Simulation summary

formula	system	functional	remark	ε(+2/+1) − E_VBM, a-Si3N4 [eV]
an N vacancy near the interface of SiO2 on Si3N4 (model 2)	0.0 Å into the amorphous Si3N4 from interface 1	DFT-HSE06	one site in one model; a metastable level; the glass itself may hold the carrier; the defect moves or rebonds away from this site; its rebonding leaves an atom further out short of a bond; this method missed its lab check	0.24